DFT results

V3As2O8 [P-1]
functional: PBE+U
cell length a: 5.258 Å
cell length b: 5.416 Å
c-axis lattice parameter: 6.224 Å